Simulation summary

| formula | symmetry | system | functional | remark | atomic spin population (Voronoi partitioning) [electrons] |
|---|---|---|---|---|---|
| diamond cubic Si | Fd-3m | complex of a substitutional germanium impurity and a substitutional nitrogen impurity, charge 0, spin 1/2, about C3v symmetry, nucleus: Si with 3 Si at 2.34 to 2.35 Å and 1 Ge at 2.37 Å, 2.37 Å from the atom with the most spin, mean of 3 alike | r²SCAN on HSE06 geometries | sensitive to the k-mesh | 0.033 |